DFT results

According to optB88-vdW, ZrW3B4 (Pmm2) (remark: doubtful: it includes the strain energy of another functional's geometry) has a heat of formation of -0.44 eV per atom. At the rVV10 level, HfRe3S6Te2 (No. 156) shows a heat of formation of -0.46 eV per atom. At the DFT (PBEsol) level, Sc2Fe2Al (No. 71) shows a heat of formation of -0.28 eV per atom. According to r2SCAN+SOC, KGeSb (No. 186) has a heat of formation of -0.34 eV per atom. At the DFT (PBEsol) level, AuInSb (No. 129) shows a heat of formation of -0.10 eV per atom. According to LAK, MoSiC2 (No. 31) (remark: doubtful: it includes the strain energy of another functional's geometry) has a heat of formation of 0.32 eV per atom. Experimentally, Ga2Se3 (phase not stated) has a formation enthalpy of -405.85 kJ/mol (298 K). According to r2SCAN+D3(BJ)-ATM, digallium triselenide (Ga2Se3) (No. 36) has a heat of formation of -0.61 eV per atom. When SnSe2 (P-3m1) is measured, the formation enthalpy is -124.7 kJ/mol (298 K). At the DFT-LDA level, tin(IV) selenide (SnSe2) (No. 227) shows a heat of formation of -0.35 eV per atom. According to DFT (r2SCAN), Pb4SSeTe2 (No. 166) has a heat of formation of -0.58 eV per atom. At the DFT (r2SCAN) level, Hg2PbGeP4 (I-4) shows a heat of formation of 0.08 eV per atom. At the AM05 level, NaBeAs (No. 194) shows a heat of formation of -0.34 eV per atom. According to hybrid DFT (HSE06), TaW (Pmm2) (remark: doubtful: it includes the strain energy of another functional's geometry) has a heat of formation of 0.07 eV per atom. At the SevenNet-0 (machine-learned potential) level, Ag2ZnPbTe4 (I-4) shows a heat of formation of -0.22 eV per atom. At the SevenNet-0 (machine-learned potential) level, IrAu3 (No. 221) shows a heat of formation of 0.32 eV per atom. At the MS1 level, CsZn2BO3Cl2 (No. 155) shows a heat of formation of -1.90 eV per atom. At the DFT (r2SCAN) level, Zr3CoNi2Ga3 (P-62m) shows a heat of formation of -0.62 eV per atom.